Calculated properties

SrIn2I4 (space group C2/m), biaxially strained by -0.8% in the (010) plane
functional: mTASK
calculated band gap: 3.5 eV

AuPS2 (space group Pm), biaxially strained by +2% in the (100) plane
functional: r2SCAN+D4
calculated band gap: 0.7 eV

KNbS2 (space group P-6m2)
functional: HSE06
calculated band gap: 1.3 eV

Ba2HfSe4 (space group I4/mmm), +1.5% biaxial strain in the (001) plane, other dimensions held
functional: HSE06
calculated band gap: 1.2 eV

CsCaCuSe2 (space group Cmme)
functional: TASK
calculated band gap: 3.4 eV

TlCu2InCl6 (space group R-3), under 1 GPa
functional: evGW0@r2SCAN
calculated band gap: 3.4 eV

Al2WO6 (space group P-31m), under 10 GPa
functional: LDA
calculated band gap: 2.5 eV

SiSe2 (space group I-42d), under 6 GPa
functional: HSE06
calculated band gap: 2.5 eV
lab value: SiSe2 (phase not stated) at ambient pressure: band gap = 2.4 eV

InVO4-V, biaxially strained by -0.75% in the (100) plane
functional: r2SCAN+SOC
calculated band gap: 2.0 eV

KAlO2 (space group P41212)
functional: r2SCAN+D3(BJ)-ATM
calculated band gap: 4.7 eV

InCu3S2 (space group C2/m)
functional: r2SCAN0
calculated band gap: 2.0 eV

SrSn2 (space group I41/amd)
functional: HSE06
calculated band gap: 0.0 eV

W5Mo4 (space group I4/mmm), biaxially strained by -3% in the (100) plane
functional: PBEsol
calculated band gap: 0.0 eV

YAlF6 (space group Fm-3m), biaxially strained by -3% in the (001) plane
functional: HSE06
calculated band gap: 9.7 eV

Mg2Sb2S4BrCl (space group Cm)
functional: r2SCAN+D4
calculated band gap: 2.2 eV

CsNaS (space group P4/nmm)
functional: DD-PBE0
calculated band gap: 4.2 eV